Sb substituting for Sn in SrMg2SnSi (space group I4mm) (1 in 5) was studied in OFR2 (remark: doubtful: it includes the strain energy of another functional's geometry), where its substitutional energy equals -0.28 eV.

A Cr_Mo center in rhombohedral Mo3S4 (space group R-3) (on 1 of 12 sublattice sites) was studied in r2SCAN+rVV10, where its substitutional energy equals 0.47 eV.

A Ga_Ge center in tetragonal Pd2Ge (space group I4/mmm) (on 1 of 8 sublattice sites) was studied in r2SCAN+SOC (remark: doubtful: it includes the strain energy of another functional's geometry), where its substitutional energy equals -0.27 eV.

A Sb_As center in tetragonal Sc2PAs (space group P4/mmm) (on 1 of 8 sublattice sites) was studied in optB88-vdW, where its substitutional energy equals 1.47 eV.